Relaxed structures from a DFT study of the reaction Si2Cl6* → SiCl2SiCl3* + Cl* on Si-terminated NiSi2(111) precovered with 5.2 CH2CHCH2 per nm²

They can include metastable forms and reference structures, such as a clean host or a free molecule. Learned potentials proposed many of the starting structures, and made any amorphous part.

A slab (C18H30Ni36Si72), relaxed in rev-vdW-DF2 with the first 54 atoms held:
156
Lattice="11.5344 0 0 -5.7672 9.9891 0 0 0 32.5" pbc="T T F"
Si 0 2.22 6
Si 3.845 2.22 6
Si 7.69 2.22 6
Si -1.922 5.55 6
Si 1.922 5.55 6
Si 5.767 5.55 6
Si -3.845 8.879 6
Si 0 8.879 6
Si 3.845 8.879 6
Ni 1.922 1.11 6.785
Ni 5.767 1.11 6.785
Ni 9.612 1.11 6.785
Ni 0 4.44 6.785
Ni 3.845 4.44 6.785
Ni 7.69 4.44 6.785
Ni -1.922 7.769 6.785
Ni 1.922 7.769 6.785
Ni 5.767 7.769 6.785
Si 0 0 7.57
Si 3.845 0 7.57
Si 7.69 0 7.57
Si -1.922 3.33 7.57
Si 1.922 3.33 7.57
Si 5.767 3.33 7.57
Si -3.845 6.659 7.57
Si 0 6.659 7.57
Si 3.845 6.659 7.57
Si 1.922 1.11 9.139
Si 5.767 1.11 9.139
Si 9.612 1.11 9.139
Si 0 4.44 9.139
Si 3.845 4.44 9.139
Si 7.69 4.44 9.139
Si -1.922 7.769 9.139
Si 1.922 7.769 9.139
Si 5.767 7.769 9.139
Ni 0 0 9.924
Ni 3.845 0 9.924
Ni 7.69 0 9.924
Ni -1.922 3.33 9.924
Ni 1.922 3.33 9.924
Ni 5.767 3.33 9.924
Ni -3.845 6.659 9.924
Ni 0 6.659 9.924
Ni 3.845 6.659 9.924
Si 0 2.22 10.709
Si 3.845 2.22 10.709
Si 7.69 2.22 10.709
Si -1.922 5.55 10.709
Si 1.922 5.55 10.709
Si 5.767 5.55 10.709
Si -3.845 8.879 10.709
Si 0 8.879 10.709
Si 3.845 8.879 10.709
Si -1.87 3.317 12.292
Si 1.923 3.302 12.298
Si 5.78 3.327 12.286
Si -3.822 6.649 12.298
Si 0.025 6.649 12.29
Si 3.839 6.641 12.298
Si -1.913 9.968 12.286
Si 1.954 9.98 12.286
Si 5.782 9.957 12.296
Ni 3.862 2.199 13.019
Ni 7.733 2.232 13.006
Ni -1.877 5.539 13.048
Ni 5.773 5.548 13.04
Ni -3.824 8.855 13.045
Ni 0.023 8.878 13.001
Ni 3.854 8.858 13.03
Ni 0.014 2.17 13.072
Ni 1.907 5.511 13.064
Si 7.724 4.46 13.743
Si 1.955 1.082 13.82
Si 5.804 1.099 13.766
Si 3.849 4.427 13.786
Si -1.876 7.765 13.822
Si 1.935 7.755 13.826
Si 5.77 7.779 13.822
Si 9.616 1.064 13.872
Si -0.007 4.391 13.902
Si 3.938 2.169 15.442
Si 7.727 2.284 15.365
Si 0.109 8.906 15.43
Si 0.005 2.057 15.509
Si 1.878 5.429 15.518
Si 5.773 5.598 15.488
Si -3.774 8.829 15.517
Si -1.811 5.557 15.554
Si 3.78 8.824 15.564
Ni 5.885 1.136 16.009
Ni 3.902 4.4 16.023
Ni 7.711 4.516 15.967
Ni 2.028 1.054 16.074
Ni 1.894 7.607 16.067
Ni -1.825 7.765 16.061
Ni 5.795 7.805 16.058
Ni 9.519 1.046 16.154
Ni -0.011 4.223 16.21
Si 2.052 3.243 16.846
Si 5.83 3.348 16.82
Si 9.502 3.286 16.874
Si 3.827 6.601 16.907
Si -3.781 6.678 16.944
Si -1.758 9.97 16.912
Si 5.772 9.973 16.972
Si 0.022 7.373 17.49
Si 7.587 0.841 17.621
C 0.303 4.43 18.275
C 1.685 3.876 18.593
H 0.212 1.593 18.737
C 8.909 3.203 18.696
C 6.309 3.251 18.664
H -0.424 3.76 18.734
C 0.014 5.857 18.684
H 5.348 6.835 18.71
C -1.202 9.791 18.747
C 0.274 0.495 18.837
C 7.595 2.417 18.814
H 2.402 4.666 18.831
C 4.251 6.887 18.777
H 2.144 8.637 18.804
C -0.011 8.807 18.83
C -3.574 7.128 18.861
H 4.018 7.948 18.95
H -4.083 8.11 18.857
C 1.393 9.437 18.894
H -2.498 7.331 18.955
H 1.317 0.263 19.111
H 8.829 4.211 19.132
H 6.422 4.261 19.091
H -1.003 5.9 19.114
H 4.814 0.796 19.157
H 5.47 2.765 19.193
H 9.68 2.661 19.273
H -2.052 9.41 19.334
H 1.702 3.13 19.402
H 0.709 6.17 19.488
H 9.802 0.263 19.712
H 7.58 1.979 19.829
H -0.14 8.238 19.773
C 10.862 0.033 19.885
H 4.156 5.022 19.939
C 3.787 6.055 19.915
H 1.553 9.912 19.883
C 7.505 6.347 20.043
H 6.433 6.166 20.155
C 3.015 6.485 20.921
C -3.226 5.914 21.025
H -2.146 6.082 21.007
H 2.635 7.509 20.951
C 5.445 9.377 21.003
H -5.047 9.122 21.214
H 2.731 5.825 21.743
H 4.704 9.064 21.739
H 7.907 5.375 21.885
